Hf(HCl)Cp(NH)Cl adsorbed on Hf/N-terminated HfN(100) by rev-vdW-DF2 (remark: some starts fell apart, so it may be short-lived) => shortest bond from adsorbate Hf to surface N 2.10 Å, shortest bond from adsorbate Hf to surface Hf 3.06 Å, shortest bond from adsorbate C to surface Hf 2.38 Å, shortest bond from adsorbate Cl to surface Hf 2.70 Å, shortest bond from adsorbate N to surface Hf 2.12 Å, longest Hf-C bond length within the adsorbate 2.35 Å